Calculated properties

Calculations on polar orthorhombic (Pca21) Hf0.5Zr0.5O2 with Sc on 6.25% of the cation sites and compensating vacancies on 1.56% of the O sites ((111) film at +2% biaxial strain, one quasi-random Hf15Zr15Sc2O63 cell, lowest unconstrained path found for polarization reversal in 32 formula units) with LDA (remark: not checked against measurements; the path passes a structure below both polar states) yield a polarization reversal barrier of 20.8 meV per formula unit.

Calculations on polar Pca2₁ HfO₂ containing Mg on 3.12% of cation sites together with compensating O-site vacancies on 1.56% of O sites ((111) film at +3% biaxial strain, one quasi-random Hf31MgO63 cell, uniform polarization reversal through the tetragonal structure) with HSE06 on r2SCAN+rVV10 geometries (remark: not checked against measurements; the tetragonal structure is no minimum here, so the path may pass by others) yield a polarization reversal barrier of 34.5 meV per formula unit.

Calculations on Si-alloyed polar Pca2₁ Hf₀.₅Zr₀.₅O₂ with Si on 3.12% of cation sites (stress-free, one quasi-random Zr16Hf15SiO64 cell, uniform polarization reversal with the polar and spacer layers swapping roles) with GGA-PBEsol (remark: not checked against measurements; another path to the same state is lower) yield a polarization reversal barrier of 77.6 meV per formula unit.

With LDA, we obtain for wurtzite AlN with Li on 4.17% of the cation sites and V on 4.17% of the cation sites (stress-free, one quasi-random Al44Li2V2N48 cell, uniform polarization reversal through the layered hexagonal structure) (remark: not checked against measurements) a polarization reversal barrier of 134.8 meV per formula unit, an E_reversed − E_initial (dopants fixed in place) of 4.6 meV per formula unit and a spontaneous polarization P_s (half the switched charge along c) of 134.6 μC cm⁻².

With HSE06 on r2SCAN+rVV10 geometries, we obtain for polar orthorhombic ZrO₂ with both Sn substitution (3.12% of cation sites) and uncompensated O-site vacancies (3.12% of O sites) (stress-free, one quasi-random Zr31SnO62 cell, uniform polarization reversal with oxygen crossing the cation planes, through Pbcm) (remark: not checked against measurements) a polarization reversal barrier of 151.9 meV per formula unit.

Calculations on polar Pca2₁ ZrO₂ containing Y on 6.25% of cation sites together with compensating O-site vacancies on 1.56% of O sites ((111) film at 0% biaxial strain, one quasi-random Zr30Y2O63 cell, uniform polarization reversal with the polar and spacer layers swapping roles) with r²SCAN (remark: not checked against measurements) yield a polarization reversal barrier of 32.1 meV per formula unit, an E_reversed − E_initial (dopants fixed in place) of 15.4 meV per formula unit and a spontaneous polarization P_s (half the switched charge along c) of 45.6 μC cm⁻².

Calculations on Ge-alloyed polar Pca2₁ Hf₀.₅Zr₀.₅O₂ with Ge on 18.8% of cation sites (stress-free, one quasi-random Hf13Zr13Ge6O64 cell, lowest unconstrained path found for polarization reversal in 32 formula units) with HSE06 on r2SCAN+rVV10 geometries (remark: not checked against measurements; the polar phase is strongly distorted) yield a polarization reversal barrier of 127.1 meV per formula unit.

Calculations on oxygen-deficient ferroelectric o-phase HfO₂ (Pca2_1), uncompensated, O-site vacancy fraction 3.12% (stress-free, Hf32O62 cell, lowest unconstrained path found for polarization reversal in 32 formula units) with r²SCAN (remark: not checked against measurements; may be too low; a path that begins at a vacancy wasn't tried) yield a polarization reversal barrier of 64.8 meV per formula unit.

With r2SCAN+rVV10, we obtain for Ce-alloyed polar Pca2₁ HfO₂ with Ce on 6.25% of cation sites ((111) film at -3% biaxial strain, one quasi-random Hf30Ce2O64 cell, uniform polarization reversal with oxygen crossing the cation planes, through Pbcm) (remark: not checked against measurements) a polarization reversal barrier of 132.5 meV per formula unit, an E_reversed − E_initial (dopants fixed in place) of 8.8 meV per formula unit, a spontaneous polarization P_s (half the switched charge along c) of 66.7 μC cm⁻² and an out-of-plane component of the spontaneous polarization (P_s) of 40.3 μC cm⁻².

With GGA-PBEsol, we obtain for layer-ordered yttrium-substituted ZrO₂ in the polar oIII phase (Pca2_1, 12.5 cat.% dopant filling consecutive cation planes in turn normal to a, compensated by V_O on 3.12% of the O sublattice) (stress-free, Zr28Y4O62 cell, uniform polarization reversal through the tetragonal structure) (remark: not checked against measurements; the polar phase is strongly distorted; includes an atom's hop to another site) a polarization reversal barrier of 12.0 meV per formula unit and an E_reversed − E_initial (dopants fixed in place) of 0.0 meV per formula unit.

With HSE06 on r2SCAN+rVV10 geometries, we obtain for polar orthorhombic ZrO₂ whose cation sites are 3.12% Gd and 3.12% Ga, with 1.56% of the O sites vacant to compensate (stress-free, one quasi-random Zr30GdGaO63 cell, uniform polarization reversal through the tetragonal structure) (remark: not checked against measurements) a polarization reversal barrier of 21.7 meV per formula unit.

Calculations on Pca2₁ HfO₂ ((001) film at -3% biaxial strain, lowest unconstrained path found for polarization reversal in 32 formula units) with r²SCAN (remark: not checked against measurements; the path passes a structure below both polar states) yield a polarization reversal barrier of 30.5 meV per formula unit.

With r²SCAN, we obtain for polar orthorhombic (Pca21) HfO2 with Sc on 6.25% of the cation sites, compensating vacancies on 1.56% of the O sites and uncompensated vacancies on 1.56% of the O sites (stress-free, one quasi-random Hf30Sc2O62 cell, uniform polarization reversal with the polar and spacer layers swapping roles) (remark: not checked against measurements; another path to the same state is lower) a polarization reversal barrier of 81.5 meV per formula unit.

With HSE06 on r2SCAN+rVV10 geometries, we obtain for polar Pca2₁ Hf₀.₅Zr₀.₅O₂ containing Ga on 6.25% of cation sites together with compensating O-site vacancies on 1.56% of O sites ((001) film at +1% biaxial strain, one quasi-random Hf15Zr15Ga2O63 cell, uniform polarization reversal with the polar and spacer layers swapping roles) (remark: not checked against measurements; may be too low, as this method's own top may lie elsewhere) a polarization reversal barrier of 14.1 meV per formula unit.

With LDA, we obtain for Zn and Si co-doped wurtzite AlN (8.33% and 8.33% of cation sites, respectively) (stress-free, one quasi-random Al40Zn4Si4N48 cell, uniform polarization reversal through the layered hexagonal structure) (remark: not checked against measurements) a polarization reversal barrier of 222.2 meV per formula unit, an E_reversed − E_initial (dopants fixed in place) of 0.6 meV per formula unit and a spontaneous polarization P_s (half the switched charge along c) of 137.7 μC cm⁻².

With r2SCAN+rVV10, we obtain for polar Pca2₁ HfO₂ containing Yb on 12.5% of cation sites together with compensating O-site vacancies on 3.12% of O sites (stress-free, one quasi-random Hf28Yb4O62 cell, uniform polarization reversal with oxygen crossing the cation planes, through Pbcm) (remark: not checked against measurements) a polarization reversal barrier of 183.4 meV per formula unit, an E_reversed − E_initial (dopants fixed in place) of 18.4 meV per formula unit and a spontaneous polarization P_s (half the switched charge along c) of 70.0 μC cm⁻².

Calculations on polar orthorhombic (Pca21) ZrO2 with Ge on 6.25% of the cation sites ((111) film at +2% biaxial strain, one quasi-random Zr30Ge2O64 cell, uniform polarization reversal with oxygen crossing the cation planes, through Pbcm) with GGA-PBEsol (remark: not checked against measurements; the polar phase is strongly distorted) yield a polarization reversal barrier of 181.7 meV per formula unit, an E_reversed − E_initial (dopants fixed in place) of 9.8 meV per formula unit and a spontaneous polarization P_s (half the switched charge along c) of 81.7 μC cm⁻².

With r2SCAN+rVV10, we obtain for polar orthorhombic (Pca21) HfO2 with Zr on 75% of the cation sites, with the dopants filling adjacent cation planes in turn, normal to the polar phase's b axis (stress-free, Zr24Hf8O64 cell, lowest unconstrained path found for polarization reversal in 32 formula units) (remark: not checked against measurements) a polarization reversal barrier of 49.2 meV per formula unit.

Calculations on oxygen-deficient ferroelectric o-phase HfO₂ (Pca2_1), uncompensated, O-site vacancy fraction 4.69% (stress-free, Hf32O61 cell, uniform polarization reversal through the tetragonal structure) with r2SCAN+rVV10 (remark: not checked against measurements) yield a polarization reversal barrier of 78.7 meV per formula unit, an E_reversed − E_initial (dopants fixed in place) of 0.0 meV per formula unit and a spontaneous polarization P_s (half the switched charge along c) of 56.0 μC cm⁻².

With LDA, we obtain for polar orthorhombic (Pca21) HfO2 with Lu on 6.25% of the cation sites and Nb on 6.25% of the cation sites (stress-free, one quasi-random Hf28Lu2Nb2O64 cell, uniform polarization reversal with the polar and spacer layers swapping roles) (remark: not checked against measurements; another path to the same state is lower) a polarization reversal barrier of 127.8 meV per formula unit.

Calculations on Gd-doped wurtzite Al₀.₆₇Sc₀.₃₃N with Gd on 4.17% of cation sites (stress-free, one quasi-random Al30Sc16Gd2N48 cell, lowest unconstrained path found for polarization reversal in 48 formula units) with r2SCAN+rVV10 (remark: not checked against measurements) yield a polarization reversal barrier of 63.8 meV per formula unit.

Calculations on polar Pca2₁ Hf₀.₅Zr₀.₅O₂ containing Gd on 6.25% of cation sites together with compensating O-site vacancies on 1.56% of O sites ((111) film at -1% biaxial strain, one quasi-random Hf15Zr15Gd2O63 cell, uniform polarization reversal with oxygen crossing the cation planes, through Pbcm) with HSE06 on r2SCAN+rVV10 geometries (remark: not checked against measurements) yield a polarization reversal barrier of 165.3 meV per formula unit.

With r2SCAN+rVV10, we obtain for Mg-doped wurtzite ZnO with Mg on 33.3% of cation sites (stress-free, one quasi-random Zn32Mg16O48 cell, uniform polarization reversal through the layered hexagonal structure) (remark: not checked against measurements) a polarization reversal barrier of 51.2 meV per formula unit and an E_reversed − E_initial (dopants fixed in place) of -0.1 meV per formula unit.

Calculations on polar Pca2₁ Hf₀.₅Zr₀.₅O₂ with cation-site fractions of 12.5% Gd and 12.5% Ta (stress-free, one quasi-random Hf12Zr12Gd4Ta4O64 cell, uniform polarization reversal through the tetragonal structure) with GGA-PBEsol (remark: not checked against measurements) yield a polarization reversal barrier of 36.5 meV per formula unit, an E_reversed − E_initial (dopants fixed in place) of -4.1 meV per formula unit and a spontaneous polarization P_s (half the switched charge along c) of 52.9 μC cm⁻².

Calculations on polar Pca2₁ Hf₀.₅Zr₀.₅O₂ containing Al on 6.25% of cation sites together with compensating O-site vacancies on 1.56% of O sites ((111) film at 0% biaxial strain, one quasi-random Hf15Zr15Al2O63 cell, uniform polarization reversal with the polar and spacer layers swapping roles) with HSE06 on r2SCAN+rVV10 geometries (remark: not checked against measurements; the band's highest image may be no saddle; may be too low, as this method's own top may lie elsewhere; another path to the same state is lower) yield a polarization reversal barrier of 33.2 meV per formula unit.

Calculations on Ti-alloyed polar Pca2₁ Hf₀.₅Zr₀.₅O₂ with Ti on 6.25% of cation sites ((001) film at +2% biaxial strain, one quasi-random Hf15Zr15Ti2O64 cell, uniform polarization reversal with oxygen crossing the cation planes, through Pbcm) with r2SCAN+rVV10 (remark: not checked against measurements) yield a polarization reversal barrier of 153.0 meV per formula unit, an E_reversed − E_initial (dopants fixed in place) of 0.7 meV per formula unit and a spontaneous polarization P_s (half the switched charge along c) of 74.6 μC cm⁻².

Calculations on Sc-doped wurtzite AlN with Sc on 8.33% of cation sites ((0001) film at +2% biaxial strain, one quasi-random Al44Sc4N48 cell, lowest unconstrained path found for polarization reversal in 48 formula units) with r²SCAN (remark: not checked against measurements) yield a polarization reversal barrier of 72.8 meV per formula unit.

With r²SCAN, we obtain for La-doped wurtzite GaN with La on 8.33% of cation sites ((0001) film at +1% biaxial strain, one quasi-random Ga44La4N48 cell, lowest unconstrained path found for polarization reversal in 48 formula units) (remark: not checked against measurements) a polarization reversal barrier of 81.1 meV per formula unit.

Calculations on Sc-doped wurtzite AlN with Sc on 20.8% of cation sites (stress-free, one quasi-random Al38Sc10N48 cell, lowest unconstrained path found for polarization reversal in 48 formula units) with r²SCAN (remark: not checked against measurements) yield a polarization reversal barrier of 75.9 meV per formula unit.

With r²SCAN, we obtain for polar Pca2₁ ZrO₂ containing Gd on 6.25% of cation sites together with compensating O-site vacancies on 1.56% of O sites ((111) film at +1% biaxial strain, one quasi-random Zr30Gd2O63 cell, lowest unconstrained path found for polarization reversal in 32 formula units) (remark: not checked against measurements) a polarization reversal barrier of 11.2 meV per formula unit.

With LDA, we obtain for Ti-alloyed polar Pca2₁ HfO₂ with Ti on 6.25% of cation sites ((111) film at +1% biaxial strain, one quasi-random Hf30Ti2O64 cell, lowest unconstrained path found for polarization reversal in 32 formula units) (remark: not checked against measurements) a polarization reversal barrier of 91.2 meV per formula unit.

Calculations on polar Pca2₁ HfO₂ containing Ba on 3.12% of cation sites together with compensating O-site vacancies on 1.56% of O sites ((001) film at 0% biaxial strain, one quasi-random Hf31BaO63 cell, uniform polarization reversal through the tetragonal structure) with r²SCAN (remark: not checked against measurements; the tetragonal structure is distorted) yield a polarization reversal barrier of 73.4 meV per formula unit, an E_reversed − E_initial (dopants fixed in place) of 50.3 meV per formula unit and a spontaneous polarization P_s (half the switched charge along c) of 46.7 μC cm⁻².